- AlAs, tin replacing arsenic, q = -1, defect density 1×10²⁰ cm⁻³, without phonon-carrier scattering: HSE06 (partly with r2SCAN force constants) + T-matrix and Boltzmann transport (remark: the same calculation in r2SCAN missed its lab check on dopants that give free carriers; the defect's scattering is probably a little low) mean phonon-defect scattering rate at 0.5 THz (force-constant perturbation only) 0.0064 ns⁻¹, mean phonon-defect scattering rate at 1 THz (force-constant perturbation only) 0.11 ns⁻¹, mean phonon-defect scattering rate at 1.5 THz (force-constant perturbation only) 0.74 ns⁻¹, mean phonon-defect scattering rate at 2 THz (force-constant perturbation only) 4.5 ns⁻¹, mean phonon-defect scattering rate at 3 THz (force-constant perturbation only) 62 ns⁻¹, mean phonon-defect scattering rate at 4 THz (force-constant perturbation only) 39 ns⁻¹
- C (space group Fd-3m), interstitial Na, charge +1, no free-carrier scattering, 1e20 defects/cm³: r2SCAN + T-matrix and Boltzmann transport (remark: this method missed its lab check on dopants that give free carriers) mean phonon-defect scattering rate at 4 THz (force-constant perturbation only) 0.97 ns⁻¹, mean phonon-defect scattering rate at 6 THz (force-constant perturbation only) 5.6 ns⁻¹, mean phonon-defect scattering rate at 8 THz (force-constant perturbation only) 21 ns⁻¹, mean phonon-defect scattering rate at 12 THz (force-constant perturbation only) 120 ns⁻¹, mean phonon-defect scattering rate at 16 THz (force-constant perturbation only) 170 ns⁻¹, mean phonon-defect scattering rate at 24 THz (force-constant perturbation only) 270 ns⁻¹
- zinc-blende AlP, carbon replacing aluminum, q = +1, defect density 1×10²⁰ cm⁻³, without phonon-carrier scattering: HSE06 (partly with r2SCAN force constants) + T-matrix and Boltzmann transport (remark: the same calculation in r2SCAN missed its lab check on dopants that give free carriers; the defect's scattering is probably a little low) mean phonon-defect scattering rate at 1 THz (force-constant perturbation only) 0.052 ns⁻¹, mean phonon-defect scattering rate at 1.5 THz (force-constant perturbation only) 0.31 ns⁻¹, mean phonon-defect scattering rate at 2 THz (force-constant perturbation only) 1.3 ns⁻¹, mean phonon-defect scattering rate at 3 THz (force-constant perturbation only) 15 ns⁻¹, mean phonon-defect scattering rate at 4 THz (force-constant perturbation only) 68 ns⁻¹, mean phonon-defect scattering rate at 6 THz (force-constant perturbation only) 120 ns⁻¹
- Si, substitutional selenium atom, defect charge +1, spin moment 1 μ_B, 1×10²⁰ defects per cm³, phonon-electron scattering not included: PBEsol (partly with r2SCAN force constants) + T-matrix and Boltzmann transport (remark: the same calculation in r2SCAN missed its lab check on dopants that give free carriers; leaves out scattering by the defect's spin or reorientation; from a small supercell, whose images affect the defect strongly) mean phonon-defect scattering rate at 1 THz (force-constant perturbation only) 0.19 ns⁻¹, mean phonon-defect scattering rate at 1.5 THz (force-constant perturbation only) 1.1 ns⁻¹, mean phonon-defect scattering rate at 2 THz (force-constant perturbation only) 4.5 ns⁻¹, mean phonon-defect scattering rate at 3 THz (force-constant perturbation only) 91 ns⁻¹, mean phonon-defect scattering rate at 4 THz (force-constant perturbation only) 73 ns⁻¹, mean phonon-defect scattering rate at 6 THz (force-constant perturbation only) 55 ns⁻¹
- 4H-CSi, niobium replacing silicon, 4H structure, k site of the Si sublattice, defect charge +1, 1e20 defects per cm³, phonon-carrier scattering excluded: PBEsol (partly with r2SCAN force constants) + T-matrix and Boltzmann transport (remark: the same calculation in r2SCAN missed its lab check on dopants that give free carriers; the defect's scattering is probably a little low; from a small supercell, whose images affect the defect strongly) mean phonon-defect scattering rate at 2 THz (force-constant perturbation only) 0.33 ns⁻¹, mean phonon-defect scattering rate at 3 THz (force-constant perturbation only) 1.8 ns⁻¹, mean phonon-defect scattering rate at 4 THz (force-constant perturbation only) 6.4 ns⁻¹, mean phonon-defect scattering rate at 6 THz (force-constant perturbation only) 61 ns⁻¹, mean phonon-defect scattering rate at 8 THz (force-constant perturbation only) 90 ns⁻¹, mean phonon-defect scattering rate at 12 THz (force-constant perturbation only) 36 ns⁻¹
- MgO, cobalt replacing magnesium, q = +1, defect density 1×10²⁰ cm⁻³, without phonon-carrier scattering: r2SCAN + T-matrix and Boltzmann transport (remark: this method missed its lab check on dopants that give free carriers; the defect's scattering is probably a little low) mean phonon-defect scattering rate at 2 THz (force-constant perturbation only) 0.012 ns⁻¹, mean phonon-defect scattering rate at 3 THz (force-constant perturbation only) 0.078 ns⁻¹, mean phonon-defect scattering rate at 4 THz (force-constant perturbation only) 0.41 ns⁻¹, mean phonon-defect scattering rate at 6 THz (force-constant perturbation only) 6.1 ns⁻¹, mean phonon-defect scattering rate at 8 THz (force-constant perturbation only) 41 ns⁻¹, mean phonon-defect scattering rate at 12 THz (force-constant perturbation only) 79 ns⁻¹
- OZn, tantalum replacing zinc, q = +3, defect density 1×10²⁰ cm⁻³, without phonon-carrier scattering: r2SCAN + T-matrix and Boltzmann transport (remark: this method missed its lab check on dopants that give free carriers; the defect's scattering is probably a little low; the longest shear waves are probably too slow) mean phonon-defect scattering rate at 0.5 THz (force-constant perturbation only) 1.7 ns⁻¹, mean phonon-defect scattering rate at 1 THz (force-constant perturbation only) 23 ns⁻¹
- rutile O2Sn (space group P42/mnm, #136), scandium replacing tin, q = -1, defect density 1×10²⁰ cm⁻³, without phonon-carrier scattering: HSE06 (partly with r2SCAN force constants) + T-matrix and Boltzmann transport (remark: the same calculation in r2SCAN missed its lab check on dopants that give free carriers; the defect's scattering is probably a little low) mean phonon-defect scattering rate at 1.5 THz (force-constant perturbation only) 0.081 ns⁻¹, mean phonon-defect scattering rate at 2 THz (force-constant perturbation only) 0.33 ns⁻¹, mean phonon-defect scattering rate at 3 THz (force-constant perturbation only) 10 ns⁻¹, mean phonon-defect scattering rate at 4 THz (force-constant perturbation only) 17 ns⁻¹, mean phonon-defect scattering rate at 6 THz (force-constant perturbation only) 20 ns⁻¹, mean phonon-defect scattering rate at 8 THz (force-constant perturbation only) 36 ns⁻¹
- β-Si3N4 (space group P63/m), interstitial H, charge +1, no free-carrier scattering, 1e20 defects/cm³: HSE06 (partly with r2SCAN force constants) + T-matrix and Boltzmann transport (remark: the same calculation in r2SCAN missed its lab check on dopants that give free carriers; the defect's scattering is probably a little low; this method makes the pure crystal's conductivity far too high) mean phonon-defect scattering rate at 2 THz (force-constant perturbation only) 0.071 ns⁻¹, mean phonon-defect scattering rate at 3 THz (force-constant perturbation only) 0.45 ns⁻¹, mean phonon-defect scattering rate at 4 THz (force-constant perturbation only) 1.4 ns⁻¹, mean phonon-defect scattering rate at 6 THz (force-constant perturbation only) 8.8 ns⁻¹, mean phonon-defect scattering rate at 8 THz (force-constant perturbation only) 15 ns⁻¹, mean phonon-defect scattering rate at 12 THz (force-constant perturbation only) 35 ns⁻¹
- GaN, silicon replacing gallium, q = +1, defect density 1×10²⁰ cm⁻³, without phonon-carrier scattering: HSE06 (partly with r2SCAN force constants) + T-matrix and Boltzmann transport (remark: the same calculation in r2SCAN missed its lab check on dopants that give free carriers; the defect's scattering is probably a little low) mean phonon-defect scattering rate at 1 THz (force-constant perturbation only) 0.0088 ns⁻¹, mean phonon-defect scattering rate at 1.5 THz (force-constant perturbation only) 0.045 ns⁻¹, mean phonon-defect scattering rate at 2 THz (force-constant perturbation only) 0.15 ns⁻¹, mean phonon-defect scattering rate at 3 THz (force-constant perturbation only) 0.92 ns⁻¹, mean phonon-defect scattering rate at 4 THz (force-constant perturbation only) 4.2 ns⁻¹, mean phonon-defect scattering rate at 6 THz (force-constant perturbation only) 27 ns⁻¹
- Ge, aluminum interstitial defect, q = +1, defect density 1×10²⁰ cm⁻³, without phonon-carrier scattering: r2SCAN + T-matrix and Boltzmann transport (remark: this method missed its lab check on dopants that give free carriers) mean phonon-defect scattering rate at 0.5 THz (force-constant perturbation only) 0.024 ns⁻¹, mean phonon-defect scattering rate at 1 THz (force-constant perturbation only) 0.36 ns⁻¹, mean phonon-defect scattering rate at 1.5 THz (force-constant perturbation only) 3.2 ns⁻¹, mean phonon-defect scattering rate at 2 THz (force-constant perturbation only) 50 ns⁻¹, mean phonon-defect scattering rate at 3 THz (force-constant perturbation only) 38 ns⁻¹, mean phonon-defect scattering rate at 4 THz (force-constant perturbation only) 84 ns⁻¹
- corundum (Al2O3), germanium replacing aluminum, defect charge -3, Ge in a relaxed off-site position, scattering by free carriers excluded, 1e20 defects per cm³: HSE06 (partly with r2SCAN force constants) + T-matrix and Boltzmann transport (remark: the same calculation in r2SCAN missed its lab check on dopants that give free carriers; the defect's scattering is probably a little low) mean phonon-defect scattering rate at 2 THz (force-constant perturbation only) 4.9 ns⁻¹, mean phonon-defect scattering rate at 3 THz (force-constant perturbation only) 34 ns⁻¹, mean phonon-defect scattering rate at 4 THz (force-constant perturbation only) 200 ns⁻¹, mean phonon-defect scattering rate at 6 THz (force-constant perturbation only) 380 ns⁻¹, mean phonon-defect scattering rate at 8 THz (force-constant perturbation only) 270 ns⁻¹, mean phonon-defect scattering rate at 12 THz (force-constant perturbation only) 300 ns⁻¹
- ZnInGaO4 (space group R3m), V on Ga's site, ordered model, charge +2, no free-carrier scattering, 1e20 defects/cm³: r2SCAN + T-matrix and Boltzmann transport (remark: this method missed its lab check on dopants that give free carriers; the defect's scattering is probably a little low; the real, disordered material conducts heat much less well) mean phonon-defect scattering rate at 0.5 THz (force-constant perturbation only) 0.0099 ns⁻¹, mean phonon-defect scattering rate at 1 THz (force-constant perturbation only) 0.14 ns⁻¹, mean phonon-defect scattering rate at 1.5 THz (force-constant perturbation only) 0.65 ns⁻¹, mean phonon-defect scattering rate at 2 THz (force-constant perturbation only) 2.3 ns⁻¹, mean phonon-defect scattering rate at 3 THz (force-constant perturbation only) 31 ns⁻¹, mean phonon-defect scattering rate at 4 THz (force-constant perturbation only) 44 ns⁻¹
- alpha-Ga2O3 (space group R-3c, #167), hafnium replacing gallium, q = +1, defect density 1×10²⁰ cm⁻³, without phonon-carrier scattering: r2SCAN + T-matrix and Boltzmann transport (remark: this method missed its lab check on dopants that give free carriers; the defect's scattering is probably a little low) mean phonon-defect scattering rate at 1.5 THz (force-constant perturbation only) 0.31 ns⁻¹, mean phonon-defect scattering rate at 2 THz (force-constant perturbation only) 1.1 ns⁻¹, mean phonon-defect scattering rate at 3 THz (force-constant perturbation only) 9.7 ns⁻¹, mean phonon-defect scattering rate at 4 THz (force-constant perturbation only) 45 ns⁻¹, mean phonon-defect scattering rate at 6 THz (force-constant perturbation only) 24 ns⁻¹, mean phonon-defect scattering rate at 8 THz (force-constant perturbation only) 74 ns⁻¹
- AlSb, boron replacing aluminum, with 1 × 10²⁰ cm⁻³ of charge-neutral defects: r2SCAN + T-matrix and Boltzmann transport (remark: this method missed its lab check) mean phonon-defect scattering rate at 0.5 THz (force-constant perturbation only) 0.019 ns⁻¹, mean phonon-defect scattering rate at 1 THz (force-constant perturbation only) 0.41 ns⁻¹, mean phonon-defect scattering rate at 1.5 THz (force-constant perturbation only) 5.4 ns⁻¹, mean phonon-defect scattering rate at 2 THz (force-constant perturbation only) 30 ns⁻¹, mean phonon-defect scattering rate at 3 THz (force-constant perturbation only) 83 ns⁻¹
- zinc-blende BP (space group F-43m, #216), hafnium replacing boron, defect charge +1, Hf in a relaxed off-site position, scattering by free carriers excluded, 1e20 defects per cm³: PBEsol (partly with r2SCAN force constants) + T-matrix and Boltzmann transport (remark: the same calculation in r2SCAN missed its lab check on dopants that give free carriers; from a small supercell, whose images affect the defect strongly) mean phonon-defect scattering rate at 1.5 THz (force-constant perturbation only) 0.18 ns⁻¹, mean phonon-defect scattering rate at 2 THz (force-constant perturbation only) 0.57 ns⁻¹, mean phonon-defect scattering rate at 3 THz (force-constant perturbation only) 3.3 ns⁻¹, mean phonon-defect scattering rate at 4 THz (force-constant perturbation only) 13 ns⁻¹, mean phonon-defect scattering rate at 6 THz (force-constant perturbation only) 210 ns⁻¹, mean phonon-defect scattering rate at 8 THz (force-constant perturbation only) 150 ns⁻¹
- zinc-blende GaSb (space group F-43m), B on Ga's site, neutral, 1e20 defects/cm³: HSE06 (partly with r2SCAN force constants) + T-matrix and Boltzmann transport (remark: the same calculation in r2SCAN missed its lab check) mean phonon-defect scattering rate at 0.5 THz (force-constant perturbation only) 0.022 ns⁻¹, mean phonon-defect scattering rate at 1 THz (force-constant perturbation only) 0.50 ns⁻¹, mean phonon-defect scattering rate at 1.5 THz (force-constant perturbation only) 9.5 ns⁻¹, mean phonon-defect scattering rate at 2 THz (force-constant perturbation only) 47 ns⁻¹, mean phonon-defect scattering rate at 3 THz (force-constant perturbation only) 37 ns⁻¹
- c-AsB, phosphorus replacing boron, defect charge +1, spin moment 1 μ_B, 1×10²⁰ defects per cm³, phonon-electron scattering not included: HSE06 (partly with r2SCAN force constants) + T-matrix and Boltzmann transport (remark: the same calculation in r2SCAN missed its lab check on dopants that give free carriers; leaves out scattering by the defect's spin or reorientation; rough, as its electronic state depends on the k-points) mean phonon-defect scattering rate at 1.5 THz (force-constant perturbation only) 5.6 ns⁻¹, mean phonon-defect scattering rate at 2 THz (force-constant perturbation only) 50 ns⁻¹, mean phonon-defect scattering rate at 3 THz (force-constant perturbation only) 150 ns⁻¹, mean phonon-defect scattering rate at 4 THz (force-constant perturbation only) 78 ns⁻¹, mean phonon-defect scattering rate at 6 THz (force-constant perturbation only) 56 ns⁻¹, mean phonon-defect scattering rate at 8 THz (force-constant perturbation only) 54 ns⁻¹
- InP, nitrogen replacing phosphorus, with 1 × 10²⁰ cm⁻³ of charge-neutral defects: r2SCAN + T-matrix and Boltzmann transport (remark: this method missed its lab check) mean phonon-defect scattering rate at 0.5 THz (force-constant perturbation only) 0.0052 ns⁻¹, mean phonon-defect scattering rate at 1 THz (force-constant perturbation only) 0.22 ns⁻¹, mean phonon-defect scattering rate at 1.5 THz (force-constant perturbation only) 3.6 ns⁻¹, mean phonon-defect scattering rate at 2 THz (force-constant perturbation only) 29 ns⁻¹, mean phonon-defect scattering rate at 3 THz (force-constant perturbation only) 89 ns⁻¹
- GaP, oxygen interstitial defect, q = -2, defect density 1×10²⁰ cm⁻³, without phonon-carrier scattering: r2SCAN + T-matrix and Boltzmann transport (remark: this method missed its lab check on dopants that give free carriers; the defect's scattering is probably a little low) mean phonon-defect scattering rate at 0.5 THz (force-constant perturbation only) 0.023 ns⁻¹, mean phonon-defect scattering rate at 1 THz (force-constant perturbation only) 0.40 ns⁻¹, mean phonon-defect scattering rate at 1.5 THz (force-constant perturbation only) 2.5 ns⁻¹, mean phonon-defect scattering rate at 2 THz (force-constant perturbation only) 14 ns⁻¹, mean phonon-defect scattering rate at 3 THz (force-constant perturbation only) 89 ns⁻¹
- zinc-blende InAs (space group F-43m), Si on As's site, charge -1, no free-carrier scattering, 1e20 defects/cm³: r2SCAN + T-matrix and Boltzmann transport (remark: this method missed its lab check on dopants that give free carriers; the defect's scattering is probably a little low; the host's gap nearly or wholly closes in this functional) mean phonon-defect scattering rate at 0.5 THz (force-constant perturbation only) 0.0050 ns⁻¹, mean phonon-defect scattering rate at 1 THz (force-constant perturbation only) 0.26 ns⁻¹, mean phonon-defect scattering rate at 1.5 THz (force-constant perturbation only) 12 ns⁻¹, mean phonon-defect scattering rate at 2 THz (force-constant perturbation only) 4.9 ns⁻¹
- zinc-blende GaAs (space group F-43m), interstitial F, charge -1, no free-carrier scattering, 1e20 defects/cm³: r2SCAN + T-matrix and Boltzmann transport (remark: this method missed its lab check on dopants that give free carriers; the defect's scattering is probably a little low) mean phonon-defect scattering rate at 0.5 THz (force-constant perturbation only) 0.064 ns⁻¹, mean phonon-defect scattering rate at 1 THz (force-constant perturbation only) 34 ns⁻¹, mean phonon-defect scattering rate at 1.5 THz (force-constant perturbation only) 15 ns⁻¹, mean phonon-defect scattering rate at 2 THz (force-constant perturbation only) 39 ns⁻¹, mean phonon-defect scattering rate at 3 THz (force-constant perturbation only) 37 ns⁻¹, mean phonon-defect scattering rate at 4 THz (force-constant perturbation only) 9.1 ns⁻¹
- zinc-blende Ge0.5Si0.5 (space group F-43m, #216), gold replacing germanium, ordered host, 1×10²⁰ defects per cm³ in charge state -1, excluding free-carrier scattering: HSE06 (partly with r2SCAN force constants) + T-matrix and Boltzmann transport (remark: the same calculation in r2SCAN missed its lab check on dopants that give free carriers; rough, as its electronic state depends on the k-points; the real, disordered material conducts heat much less well; the force constants are rough) mean phonon-defect scattering rate at 0.5 THz (force-constant perturbation only) 0.18 ns⁻¹, mean phonon-defect scattering rate at 1 THz (force-constant perturbation only) 4.3 ns⁻¹, mean phonon-defect scattering rate at 1.5 THz (force-constant perturbation only) 63 ns⁻¹, mean phonon-defect scattering rate at 2 THz (force-constant perturbation only) 200 ns⁻¹, mean phonon-defect scattering rate at 3 THz (force-constant perturbation only) 83 ns⁻¹, mean phonon-defect scattering rate at 4 THz (force-constant perturbation only) 63 ns⁻¹
- BN (space group F-43m, #216), phosphorus replacing boron, with 1 × 10²⁰ cm⁻³ of charge-neutral defects: HSE06 (partly with r2SCAN force constants) + T-matrix and Boltzmann transport (remark: the same calculation in r2SCAN missed its lab check; from a small supercell, whose images affect the defect strongly) mean phonon-defect scattering rate at 3 THz (force-constant perturbation only) 0.18 ns⁻¹, mean phonon-defect scattering rate at 4 THz (force-constant perturbation only) 0.60 ns⁻¹, mean phonon-defect scattering rate at 6 THz (force-constant perturbation only) 3.8 ns⁻¹, mean phonon-defect scattering rate at 8 THz (force-constant perturbation only) 18 ns⁻¹, mean phonon-defect scattering rate at 12 THz (force-constant perturbation only) 110 ns⁻¹, mean phonon-defect scattering rate at 16 THz (force-constant perturbation only) 110 ns⁻¹